Simulation summary

orthorhombic BaCaPd2O5 (Aem2, #39) by DFT-r2SCAN -> volume 13.5 Å³/atom
BaGeO2(SO4) (P-1) by DFT-r2SCAN -> volume 14.5 Å³/atom
monoclinic BiGeSe4 (P2/c, #13) by r2SCAN+rVV10 -> volume 28.5 Å³/atom
monoclinic Cu6ZnSn (P21/m, #11) by DFT-r2SCAN -> volume 13.0 Å³/atom
orthorhombic Ti3VO8 (C222, #21) by r2SCAN+U -> volume 11.5 Å³/atom
orthorhombic YScO3 (yttrium scandate) (Ibca, #73) by DFT-r2SCAN -> volume 13.4 Å³/atom
BaCr2S5 (Fd-3m) by DFT-r2SCAN -> volume 25.1 Å³/atom
Ni2VGe (P63/mmc) by DFT-PBEsol -> volume 12.2 Å³/atom